DFT results

Rh3In2Se2 (R-3m) / isotropic Eliashberg theory in r2SCAN / Tc (isotropic Migdal–Eliashberg): 0.9 K
Sc3TlB (Pm-3m) / isotropic Eliashberg theory in PBEsol / Tc (isotropic Migdal–Eliashberg): 5.7 K